Formula & Symmetry & System & Theory & Remark & Result \\
\hline
α-cristobalite SiO$_{2}$(101) surface with 4.9 single silanol groups per nm² & - & band of the O-H stretch of weakly hydrogen-bonded OH bonded to Si (the lower in wavenumber of 2 such; one mode per cell) at the reacting site after the step O-H* + HfCl4 → O-HfCl3* + HCl, computational cell 1.6 nm² in area & rev-vdW-DF2 & such values missed their lab check in r2SCAN+rVV10; the product may have lower forms & vibrational frequency in the harmonic approximation 3487 1/cm \\
4H-SiC & P6$_{3}$mc & nearest-neighbor O$_{\mathrm{i}}$–C$_{\mathrm{i}}$ pair, 4H polytype, charge +2, Cs symmetry, local vibrational mode: the highest of 6 found about its light atoms, mainly a stretch of C-C & RPBE at r2SCAN's lattice & further local modes may be missing & vibrational frequency in the harmonic approximation 1494 1/cm \\
H/Si(110) (H-capped everywhere but the reacting site) & - & band of the antisymmetric deformation of SiH3 bonded to Si (2 modes per cell) at the reacting site after the step SiH4(g) → SiH3* + H* (at two bonded surface atoms (bare Si and bare Si)), computational cell 1.3 nm² in area & r2SCAN+rVV10 & the product may have lower forms & intensity-weighted band center in the harmonic approximation 936 1/cm; harmonic vibrational frequency upon H-to-D isotopic substitution 671 1/cm \\
gaseous GaH2⁻ & - & singlet, anion of: gallium dihydride & ωB97X-D3(BJ) & - & harmonic wavenumber of normal mode 1 of 3 in order of increasing frequency 795 1/cm; harmonic wavenumber of normal mode 2 of 3 in order of increasing frequency 1401 1/cm; harmonic wavenumber of normal mode 3 of 3 in order of increasing frequency 1412 1/cm \\
Ge(100)-(2×1), with one H on each dimer atom & - & band of the antisymmetric C-H stretch of CH3 bonded to N (6 modes per cell) at the reacting site after the step Ge-H* + Hf(NEtMe)4 → Ge-Hf(NEtMe)3* + HNEtMe, 1.3 nm² cell & rev-vdW-DF2 & the product may have lower forms & intensity-weighted band center in the harmonic approximation 2900 1/cm \\
beta-Si$_{3}$N$_{4}$ & P6$_{3}$/m & Mg$_{\mathrm{Si}}$, charge -1, Cs symmetry, local vibrational mode: the 3rd highest of 3, mostly of atoms other than the defect's Mg, in a phonon gap & HSE06 at r2SCAN's lattice & its lab check passed, but had no case like this; may lie within the host's longitudinal optical band & vibrational frequency in the harmonic approximation 753 1/cm \\
baddeleyite-type HfO$_{2}$ & - & nearest-neighbor H$_{\mathrm{i}}$–H$_{\mathrm{i}}$ pair, charge 0, C1 symmetry, local vibrational mode: the 3rd highest of 4, a rattling of H2 mixed with its rotation, which is far from harmonic & RPBE at r2SCAN's lattice & - & vibrational frequency in the harmonic approximation 1075 1/cm \\
hydroxylated α-Al$_{2}$O$_{3}$(0001) surface with 15.3 bridging OH groups per nm² & - & band of the bend of OH bonded to two Al (mixed with the rock of CH3 bonded to Si; the 3rd highest in wavenumber of 3 such; 2 modes per cell) at the reacting site after the step O-H* + SiMe3Cl → O-SiMe3* + HCl, computational cell 1.4 nm² in area & rev-vdW-DF2 & such values missed their lab check in r2SCAN+rVV10; the product may have lower forms & intensity-weighted band center in the harmonic approximation 782 1/cm \\
gaseous WO2I⁻ & - & singlet, anion of: iododioxotungsten & ωB97X-D3(BJ) & - & harmonic wavenumber of normal mode 1 of 6 in order of increasing frequency 102 1/cm; harmonic wavenumber of normal mode 2 of 6 in order of increasing frequency 114 1/cm; harmonic wavenumber of normal mode 3 of 6 in order of increasing frequency 176 1/cm; harmonic wavenumber of normal mode 4 of 6 in order of increasing frequency 307 1/cm; harmonic wavenumber of normal mode 5 of 6 in order of increasing frequency 945 1/cm; harmonic wavenumber of normal mode 6 of 6 in order of increasing frequency 1010 1/cm \\
diamond(111), with one H on each top C atom & - & band of the antisymmetric Hf-Cl stretch of Cl bonded to Hf (2 modes per cell) at the reacting site after the step C-H* + HfCl4 → C-HfCl3* + HCl, 0.9 nm² cell & rev-vdW-DF2 & the product may have lower forms & intensity-weighted band center in the harmonic approximation 363 1/cm \\